Simulation summary

MgC$_{2}$ [P4$_{2}$/mnm], (100)-oriented surface, film 7.8 angstroms in thickness by HSE06 → calculated band gap 3.7 eV
Pd3Zn2Al2 [R-3m], (0001) surface, 20.4 Å film by r2SCAN+rVV10 → electronic DOS in a window of about ±0.2 eV centered on the Fermi energy 0.288 states/eV per atom
Hf4Ru5Zn [P4/mmm], neutral Ru-on-Zn antisite, 40-atom cell, from the pure elements by r²SCAN (remark: doubtful) → formation energy E$_{f}$ 1.4 eV
Co$_{5}$PdCu$_{2}$O$_{2}$ [I4/mmm] by r2SCAN-L → calculated band gap 0.0 eV
BaPdCuGa [R3m] by r²SCAN → unit cell dimension a 4.392 angstrom, lattice parameter c 16.79 angstrom, ρ$_{calc}$ 6.698 g cm⁻³, nearest-neighbor distance averaged over all atoms 2.704 angstrom, minimum atomic pair distance r$_{min}$ 2.556 angstrom
CsRbK$_{2}$OI$_{2}$ [I4mm], neutral native O interstitial, 35 atoms per supercell by WC → calculated largest gap near E$_{F}$ 1.532 eV, calculated E$_{LUMO}$ − E$_{HOMO}$ 1.532 eV
MgZr$_{2}$Mo [P4/mmm], (110)-oriented surface, film 4.8 angstroms in thickness by HSE12s → electronic DOS in a window of about ±0.2 eV centered on the Fermi energy 0.844 states/eV per atom
beta-FeB$_{4}$O$_{7}$, substitutional Cu on the Fe site, substitution level 1/4 by r²SCAN → total spin moment m$_{s}$ of the cell 13 Bohr magnetons, maximum local spin moment 3.608 Bohr magnetons
ordered Si$_{0.75}$Ge$_{0.25}$C [Amm2] by HSE06 → calculated band gap 2.9 eV
FeRhCoGa [F$\bar{4}$3m], (110)-oriented surface, film 4.1 angstroms in thickness by HISS (remark: doubtful: the cells may be in different spin or electronic states, so their differences needn't come from the stated change) → E$_{vac}$ − E$_{F}$ 4.5 eV
Hf$_{3}$Zr$_{4}$N$_{7}$ [R3], substitutional C on the N site (site 2 of 3), substitution level 1/14 by OFR2 (remark: doubtful: it includes the strain energy of another functional's geometry) → energy of substitution 1.5 eV
CoTiRhSe4 [Cm], (010) surface, 8.7 Å film by PBEsol → electronic DOS in a window of about ±0.2 eV centered on the Fermi energy 0.625 states/eV per atom, spin polarisation near the Fermi level 1.48 %, maximum local spin moment 0.559 Bohr magnetons
BaMg$_{2}$P$_{2}$ [I4/mmm], substitutional Se on the P site, substitution level 1/18 by r²SCAN (remark: doubtful) → energy of substitution -0.5 eV
CoAu$_{2}$Zn$_{5}$, (100)-cut slab, ca. 8 Å thick, in the ordered crystal's own setting, outermost Au sites occupied by Pt by SOGGA → E$_{vac}$ − E$_{F}$ 4.5 eV
Ti2GeO6 [P42/mnm] by r²SCAN → E$_{form}$ -2.8 eV/atom
HfTiNbSi$_{6}$ [Imm2], (110)-oriented surface, film 9.1 angstroms in thickness by MS-B86bl (remark: doubtful: it includes the strain energy of another functional's geometry) → surface energy 1.6 J m⁻²
Ca$_{3}$Mg$_{4}$La [P4/mmm], (110)-oriented surface, film 8.3 angstroms in thickness by r2SCAN+SOC (remark: doubtful) → electronic DOS in a window of about ±0.2 eV centered on the Fermi energy 1.081 states/eV per atom
β-BaZrF$_{6}$ by HSE06 → calculated band gap 8.8 eV
Ca$_{2}$CuGe$_{2}$ [C2/m], (010)-oriented surface, film 6.5 angstroms in thickness by LDA → electronic DOS in a window of about ±0.2 eV centered on the Fermi energy 0.666 states/eV per atom
MgScZn$_{3}$ [P2$_{1}$/m], neutral vacancy on the Sc sublattice, 40 atoms per supercell, pure elements as reference by r2SCAN+D3(BJ) (remark: doubtful: it includes the strain energy of another functional's geometry) → formation energy E$_{f}$ 2.8 eV
ordered Cs$_{0.5}$Rb$_{0.5}$BrF$_{6}$ [R$\bar{3}$m] by TM (remark: doubtful) → hole effective mass m$_{h}$* harmonically averaged over directions 6.903 m0
TaZn8 [I4/mmm], (100) surface, 8.2 Å film by PBEsol → surface energy 1.1 J m⁻²
YLuGe$_{2}$O$_{7}$ [C2] by mBEEF → volume per atom 14 Å^3/atom
Ca$_{3}$Au$_{2}$Ga$_{7}$ [C2/m], neutral Ga antisite on the Au site, 36 atoms per supercell, pure elements as reference by r²SCAN → formation energy E$_{f}$ 0.6 eV